Calculated properties

r²SCAN + dilute-defect thermodynamics run on titanium monosilicide (Pnma, No. 62), Si-rich by 0.2 at.% (remark: this method missed its lab check on diffusion in compounds) finished: c-axis effective activation energy for diffusion mediated by Si vacancies at 300 °C, E_f + E_m = 7.08 eV, c-axis effective activation energy for diffusion mediated by Ti vacancies at 300 °C, E_f + E_m = 3.99 eV, Q_eff for c-axis diffusion via divacancies at 300 °C, E_f + E_m = 5.80 eV, effective activation energy of Si interstitial diffusion along the c axis at 300 °C (formation + migration) = 4.09 eV
RPBE + dilute-defect thermodynamics run on titanium disilicide (Fddd, No. 70), Ti excess of 0.2 at.%, cell axes labeled in order of increasing length (remark: the same calculation in r2SCAN missed its lab check on diffusion in compounds) finished: c-axis effective activation energy for diffusion mediated by Si vacancies at 300 °C, E_f + E_m = 2.23 eV, c-axis effective activation energy for diffusion mediated by Ti vacancies at 300 °C, E_f + E_m = 7.41 eV, effective activation energy of Si interstitial diffusion along the c axis at 300 °C (formation + migration) = 3.40 eV, effective activation energy of Ti interstitial diffusion along the c axis at 300 °C (formation + migration) = 3.12 eV
r²SCAN + dilute-defect thermodynamics run on rhodium silicide (Pnma, No. 62), Si-rich by 0.2 at.% (remark: this method missed its lab check on diffusion in compounds) finished: c-axis effective activation energy for diffusion mediated by Si vacancies at 300 °C, E_f + E_m = 5.32 eV, effective activation energy of Si interstitial diffusion along the c axis at 300 °C (formation + migration) = 1.92 eV